First-principles data

According to r2SCAN, a substitutional Al impurity at the Zr site in ordered Hf0.5Zr0.5O2 (space group Pc) (total magnetic moment 2 μB for q = +1 and 1 μB for q = 0) (remark: the same atoms are lower as another defect; one charge would lose its carrier to a band) has a mass-weighted atomic displacement between the relaxed +1 and 0 charge states of 2.49 amu^½ Å and a max. atomic displacement, +1/0 of 0.13 Å.
According to HISS, the Bi–Bi complex (Bi_Si–Bi_Si) in diamond cubic Si (total magnetic moment 1 μB for q = +1 and 0 μB for q = 0) (remark: one charge is never the lowest (negative U); it has rearranged away from the named sites; the pair isn't bound at some charges) has a mass-weighted atomic displacement between the relaxed +1 and 0 charge states of 13.95 amu^½ Å and a max. atomic displacement, +1/0 of 0.81 Å.
At the HSE06 level, Si on Hf's site next to a vacancy of O in monoclinic HfO2 (space group P21/c) (on the O site with 3 Hf neighbours at a mean 2.08 Å, net spin 0 μB at charge +2 and 1 μB at charge +1) (remark: one charge is never the lowest (negative U)) shows a mass-weighted atomic displacement between the relaxed +2 and +1 charge states of 4.84 amu^½ Å and a max. atomic displacement, +2/+1 of 0.41 Å.
At the HISS level, a substitutional Ti impurity at the Si site in sinoite (Si2N2O) (total magnetic moment 0 μB for q = 0 and 1 μB for q = -1) shows a mass-weighted atomic displacement between the relaxed 0 and -1 charge states of 1.69 amu^½ Å and a max. atomic displacement, 0/-1 of 0.22 Å.
At the r2SCAN level, Al on Si's site next to Si on C's site in 4H-SiC (space group P63mc) (on the quasi-cubic site of C and the quasi-cubic site of Si, net spin 1 μB at charge 0 and 0 μB at charge -1) (remark: the pair isn't bound at some charges) shows a mass-weighted atomic displacement between the relaxed 0 and -1 charge states of 1.01 amu^½ Å and a max. atomic displacement, 0/-1 of 0.14 Å.
At the r2SCAN level, Tc on Al's site in α-Al2O3 (space group R-3c) (net spin 2 μB at charge 0 and 1 μB at charge -1) shows a mass-weighted atomic displacement between the relaxed 0 and -1 charge states of 0.99 amu^½ Å and a max. atomic displacement, 0/-1 of 0.08 Å.
According to DD-r2SCAN, a substitutional vanadium impurity at the La site in A-La2O3 (total magnetic moment 1 μB for q = +3 and 0 μB for q = +2) has a mass-weighted atomic displacement between the relaxed +3 and +2 charge states of 3.62 amu^½ Å and a max. atomic displacement, +3/+2 of 0.24 Å.
At the DD-r2SCAN level, a substitutional Co dopant in diamond (C) (total magnetic moment 2 μB for q = -1 and 3 μB for q = -2) shows a mass-weighted atomic displacement between the relaxed -1 and -2 charge states of 0.77 amu^½ Å and a max. atomic displacement, -1/-2 of 0.10 Å.
According to HSE06, interstitial H near the interface of Al2O3 on Ge(001) (0.5 Å into the amorphous Al2O3 from interface 2, the lower (001) face of Ge against Al2O3, bonded to 1 O at charge +1, bonded to 1 O at charge -1) (remark: one site in one model; one charge is only metastable; this method missed its lab check; includes rebonding) has a ΔQ between the relaxed geometries of charge states +1 and 0 of 14.0 amu^½ Å.
According to DD-r2SCAN, a substitutional P impurity at the O site in monoclinic Ga2O3 (at the O site with 3 Ga neighbors (average distance 1.91 Å), spin moment 0 μB in the +1 charge state and 1 μB in the 0 charge state, with the +1 charge state in a metastable structure) (remark: one charge is never the lowest (negative U)) has a mass-weighted atomic displacement between the relaxed +1 and 0 charge states of 6.04 amu^½ Å and a max. atomic displacement, +1/0 of 0.94 Å.
According to HSE06, an O vacancy near the interface of HfO2/SiO2 on Si(001) (model 2) (a-HfO2 region, 0.3 Å from interface 3 (second interface of SiO2 with HfO2), 3-fold coordinated to Hf) (remark: one site in one model; one charge is only metastable; the defect moves or rebonds away from this site; not converged with the cell's size; a lower structure may be missing; this method missed its lab check; includes rebonding) has a ΔQ between the relaxed geometries of charge states +2 and +1 of 24.6 amu^½ Å.
According to r2SCAN, Li on Zn's site next to N on O's site in InGaZnO4 (space group P2/m) (with its cations ordered, on the O site with 2 Ga + 2 Zn neighbours at a mean 1.99 Å, net spin 1 μB at charge +3 and 2 μB at charge +2, in a metastable form at charge +2) (remark: one charge is never the lowest (negative U)) has a mass-weighted atomic displacement between the relaxed +3 and +2 charge states of 3.96 amu^½ Å and a max. atomic displacement, +3/+2 of 0.32 Å.
At the HISS level, the O–O complex (O_i–O_N) in β-Si3N4 (space group P63/m) (N site type: 3 × Si at mean 1.74 Å, spin polarization 1 μB at q = -2 and 0 μB at q = -3) (remark: one charge is never the lowest (negative U)) shows a mass-weighted atomic displacement between the relaxed -2 and -3 charge states of 5.77 amu^½ Å and a max. atomic displacement, -2/-3 of 1.07 Å.
According to HSE06, a substitutional Pd impurity at the Zr site in monoclinic ZrO2 (space group P21/c) (total magnetic moment 1 μB for q = +1 and 0 μB for q = 0) (remark: the same atoms are lower as another defect) has a mass-weighted atomic displacement between the relaxed +1 and 0 charge states of 2.58 amu^½ Å and a max. atomic displacement, +1/0 of 0.17 Å.
According to HSE06, interstitial H near the interface of amorphous Al2O3 on β-Ga2O3(-201) (4.7 Å into the amorphous Al2O3 from interface 1, bonded to 1 O at charge +1, bonded to 2 Al at charge -1) (remark: one site in one model; one charge is only metastable; the glass itself may hold the carrier; its depth differs with its charge; this method missed its lab check; includes rebonding) has a ΔQ between the relaxed geometries of charge states +1 and -1 of 7.3 amu^½ Å.
At the r2SCAN level, vanadium (V, which isn't a vacancy) on Zn's site in wurtzite ZnO (space group P63mc) (net spin 1 μB at charge +2 and 2 μB at charge +1) shows a mass-weighted atomic displacement between the relaxed +2 and +1 charge states of 1.55 amu^½ Å and a max. atomic displacement, +2/+1 of 0.11 Å.